DFT results

compound, space group, case, theory, semilocal ionisation potential IP = E_vac − EV [eV], E_vac − E_CBM (semilocal DFT) [eV]
orthorhombic perovskite O3PbSr, -, (001) facet, DFT-r2SCAN, 6.15, 5.15
NiO6SrTe, P312, (2-1-12) facet, r2SCAN+rVV10, 6.57, 4.85